First-principles data

Formula, Theory, Mean distance from Y to its 8 nearest neighbours [Å]
M-type YTaO4, r2SCAN, 2.363